According to ωB97M-V/SMD//B3LYP-D4 with no outer waters, the aqueous [CeF4(H2O)2]⁻ ion (distorted octahedral, S = 1/2) has a HOMO energy of -7.741 eV, a LUMO energy (may be a diffuse state) of 0.492 eV, a continuum solvation energy of -316.4 kJ/mol and a dipole moment (about the center of mass) of 9.04 D.
According to ωB97M-V/SMD//B3LYP-D4 with no outer waters, aqueous [Sn(C6H4O2)(H2O)2] (distorted seesaw, singlet, ligand bound by 2 phenolic O; ligand, in any protonation state: catecholate) has a HOMO energy of -7.614 eV, a LUMO energy (may be a diffuse state) of 0.785 eV, a continuum solvation energy of -101.3 kJ/mol and a dipole moment of 6.64 D.
According to ωB97M-V/SMD//B3LYP-D4 with no outer waters, [Cr(C6H5N3)(OH)(H2O)4]2+ in water (octahedral, quartet, ligand bound by 1 ring N, protonated at ring N; ligand, in any protonation state: benzotriazole) has a HOMO energy of -9.372 eV, a LUMO energy (may be a diffuse state) of -0.132 eV, a continuum solvation energy of -858.5 kJ/mol and a dipole moment (about the center of mass) of 16.51 D.
At the ωB97M-V/SMD//B3LYP-D4 with no outer waters level, the water-solvated [MoOF3(OH)(H2O)] complex (S = 0 state in a distorted octahedral environment) shows a HOMO energy of -12.228 eV, a LUMO energy (may be a diffuse state) of -1.544 eV, a continuum solvation energy of -90.0 kJ/mol and a dipole moment of 8.76 D.
According to ωB97M-V/SMD//B3LYP-D4 with no outer waters, aqueous [Ir(NH2OH)(H2O)5]³⁺ (octahedral, singlet, ligand bound by 1 amine N, protonated at O on N; ligand, in any protonation state: hydroxylamine) has a HOMO energy of -10.647 eV, a LUMO energy (may be a diffuse state) of 0.290 eV, a continuum solvation energy of -1932.2 kJ/mol and a dipole moment (about the center of mass) of 2.27 D.
At the ωB97M-V/SMD//B3LYP-D4 with no outer waters level, the [SnF3(OH)]²⁻ dianion in the aqueous phase (sawhorse structure, 2S + 1 = 1) shows a HOMO energy of -8.021 eV, a LUMO energy (may be a diffuse state) of 1.187 eV, a continuum solvation energy of -884.7 kJ/mol and a dipole moment (about the center of mass) of 5.88 D.
At the ωB97M-V/SMD//B3LYP-D4 with no outer waters level, the [VOCl(OH)3]²⁻ dianion in the aqueous phase (distorted trigonal bipyramidal, doublet) shows a HOMO energy of -8.620 eV, a LUMO energy (may be a diffuse state) of 0.869 eV, a continuum solvation energy of -872.3 kJ/mol and a dipole moment (about the center of mass) of 3.64 D.
According to ωB97M-V/SMD//B3LYP-D4 with no outer waters, the [TaOCl(OH)4]²⁻ dianion in the aqueous phase (S = 0 state in a distorted octahedral environment) has a HOMO energy of -9.537 eV, a LUMO energy (may be a diffuse state) of 0.876 eV, a continuum solvation energy of -845.2 kJ/mol and a dipole moment (about the center of mass) of 4.23 D.
According to ωB97M-V/SMD//B3LYP-D4 with no outer waters, the aqueous [MoO3Cl]⁻ ion (tetrahedral coordination, spin singlet) has a HOMO energy of -10.672 eV, a LUMO energy (may be a diffuse state) of 0.562 eV, a continuum solvation energy of -235.4 kJ/mol and a dipole moment (about the center of mass) of 2.92 D.
According to ωB97M-V/SMD//B3LYP-D4 with no outer waters, [InCl2(H2O)4]⁺ in aqueous solution (octahedral, S = 0) has a HOMO energy of -10.582 eV, a LUMO energy (may be a diffuse state) of -0.055 eV, a continuum solvation energy of -423.1 kJ/mol and a dipole moment (about the center of mass) of 18.43 D.
At the ωB97M-V/SMD//B3LYP-D4 with no outer waters level, the water-solvated [HfCl4(H2O)2] complex (octahedral, S = 0) shows a HOMO energy of -10.692 eV, a LUMO energy (may be a diffuse state) of 0.443 eV, a continuum solvation energy of -115.3 kJ/mol and a dipole moment of 11.68 D.
According to ωB97M-V/SMD//B3LYP-D4 with no outer waters, [Co(N2H4)(H2O)5]2+ in water (octahedral, quartet, ligand bound by 1 amine N; ligand, in any protonation state: hydrazine) has a HOMO energy of -9.931 eV, a LUMO energy (may be a diffuse state) of 0.427 eV, a continuum solvation energy of -877.5 kJ/mol and a dipole moment (about the center of mass) of 3.43 D.
At the ωB97M-V/SMD//B3LYP-D4 with no outer waters level, [Rh(OH)2(H2O)4]⁺ in aqueous solution (octahedral, S = 0) shows a HOMO energy of -9.577 eV, a LUMO energy (may be a diffuse state) of 0.430 eV, a continuum solvation energy of -360.8 kJ/mol and a dipole moment (about the center of mass) of 6.80 D.
At the ωB97M-V/SMD//B3LYP-D4 with no outer waters level, the [Zn(C2O4)2(H2O)]²⁻ dianion in the aqueous phase (trigonal bipyramidal, singlet, ligand bound by 4 carboxyl O; ligand, in any protonation state: oxalate) shows a HOMO energy of -9.529 eV, a LUMO energy (may be a diffuse state) of 0.765 eV, a continuum solvation energy of -800.4 kJ/mol and a dipole moment (about the center of mass) of 11.75 D.
According to ωB97M-V/SMD//B3LYP-D4 with no outer waters, [In(C2F3O2)(H2O)5]2+ in water (octahedral, singlet, ligand bound by 1 carboxyl O; ligand, in any protonation state: trifluoroacetate) has a HOMO energy of -11.322 eV, a LUMO energy (may be a diffuse state) of -0.105 eV, a continuum solvation energy of -1054.9 kJ/mol and a dipole moment (about the center of mass) of 28.12 D.
At the ωB97M-V/SMD//B3LYP-D4 with no outer waters level, [Cu(N2H4)(H2O)5]2+ in water (octahedral, doublet, ligand bound by 1 amine N; ligand, in any protonation state: hydrazine) shows a HOMO energy of -10.347 eV, a LUMO energy (may be a diffuse state) of -0.867 eV, a continuum solvation energy of -868.7 kJ/mol and a dipole moment (about the center of mass) of 2.60 D.